First-principles data

tetragonal NbPtAl₂ (P4/mmm, No. 123), -0.75% uniaxial strain parallel to [001] by SevenNet-l3i5 (machine-learned potential) -> strain-induced change in total energy 0.132 meV per atom, applied uniaxial stress (σ > 0 for tension) -0.351 GPa
rhombohedral TaPd₃ (R3̄m, No. 166) by SevenNet-0 (machine-learned potential) -> frequency of the highest optical mode at Γ in the computed cell 190.7 cm-1
trigonal InGa₇Se₆S₂ (P3m1, No. 156), -2% uniaxial strain parallel to [112̄0] by r²SCAN+D3(BJ)-ATM -> strain-induced change in total energy 2.973 meV per atom, applied uniaxial stress (σ > 0 for tension) -1.973 GPa
tetragonal Al₈NP₇ (P4̄m2, No. 115) by r²SCAN -> unit-cell edge length a 7.556 angstrom, lattice parameter c 5.301 angstrom, density 2.451 g/cm^3, average nearest-neighbor distance ⟨dNN⟩ 2.228 angstrom
MgIn2SnAs4 (I-42m) by DFT-LDA (remark: without LO-TO splitting) -> highest phonon wavenumber at q = 0 (without LO–TO splitting) 300 cm-1
tetragonal HfCu₄Al₃ (P4/mmm, No. 123) by PET-OMat-S (machine-learned potential) -> K0 125 GPa
trigonal MgAg₂Te₂ (P3̄m1, No. 164) by AM05 (remark: doubtful) -> me* 0.07 m_e
monoclinic Pb₂SnMgSe₄ (Pm, No. 6) by r²SCAN -> me* 0.46 m_e
SrRu2P2 (Fmmm) by HSE -> volume 18 A^3/atom
Ba2AlTaO6 (Fm-3m) by HSE06+BSE -> binding energy Eb of the lowest-energy direct exciton 0.763 eV, index of refraction at 589 nm (excitons included) 2.246
tetragonal CaIr₂SiPb (I4mm, No. 107) by HSE -> lowest optical phonon frequency at Γ (imaginary shown as negative) 100.9 cm-1
SrMgCdH6 (P312) by SCAN+rVV10 -> me* 0.47 m_e